Calculated properties

the gas-phase dissociation SH(OiPr) → SH + OiPr was studied in PBE0-D3(BJ)//ωB97X-D3(BJ) (remark: not checked against measurements), where its bond dissociation energy (BDE) at 0 K equals 2.49 eV.
the unimolecular decomposition of FeBr2(CO)(g) to FeBr(CO)(g) and Br(g) was studied in r2SCAN-D4//ωB97X-D3(BJ) (remark: not checked against measurements), where its bond dissociation energy (BDE) at 0 K equals 2.80 eV.
Within ωB97M-V//ωB97X-D3(BJ), the gas-phase dissociation BCl(NEtMe) → B(NEtMe) + Cl (remark: not checked against measurements) is found to have a bond dissociation energy (BDE) at 0 K of 3.65 eV.
Within PBE0-D3(BJ)//ωB97X-D3(BJ), the gas-phase dissociation SiF2(NEtMe) → SiF2 + NEtMe (remark: not checked against measurements) is found to have a bond dissociation energy (BDE) at 0 K of 2.09 eV.
RuI2(CO)4 → RuI2(CO)3 + CO (gas phase) was studied in PBE0-D3(BJ)//ωB97X-D3(BJ) (remark: not checked against measurements), where its bond dissociation energy (BDE) at 0 K equals 1.38 eV.
Within r2SCAN-D4//ωB97X-D3(BJ), the gas-phase dissociation SiH3(SMe) → SiH3 + SMe (remark: not checked against measurements) is found to have a bond dissociation energy (BDE) at 0 K of 3.38 eV.
Within PBE0-D3(BJ)//ωB97X-D3(BJ), the gas-phase dissociation APTES → CH3CH2OSi(CH2CH2CH2)(OCH2CH3)2 + NH2 (parent molecule: (3-aminopropyl)triethoxysilane) (remark: not checked against measurements) is found to have a bond dissociation energy (BDE) at 0 K of 3.54 eV.
the gas-phase dissociation SiCl3(NHtBu) → SiCl3 + NHtBu was studied in r2SCAN-D4//ωB97X-D3(BJ) (remark: not checked against measurements), where its bond dissociation energy (BDE) at 0 K equals 4.12 eV.